Simulation summary

Within r2SCAN+U, MnTiI5 (Ama2) is found to have a V/N of 46.1 Å³ per atom.
tetragonal FePtAu (P4mm) was studied in r2SCAN, where its V/N equals 15.2 Å³ per atom.